{"compound": "Ge2Rb2Se5", "space_group": "C2/c", "system": "temperature: 200", "method": "r2SCAN+rVV10", "lattice thermal conductivity in its best direction at 200 K by the Boltzmann equation in r2SCAN [W/(m K)]": 0.41, "mean lattice thermal conductivity with one isotope of each element at 200 K by the Boltzmann equation in r2SCAN [W/(m K)]": 0.32, "share of the heat-carrying phonons' scattering that is by four-phonon collisions at 200 K by the Boltzmann equation in r2SCAN [%]": 15, "free path beyond which half of the heat is carried at 200 K by the Boltzmann equation in r2SCAN [nm]": 12.0, "lattice thermal conductivity along a at 200 K by the Boltzmann equation in r2SCAN [W/(m K)]": 0.36, "lattice thermal conductivity along b at 200 K by the Boltzmann equation in r2SCAN [W/(m K)]": 0.27}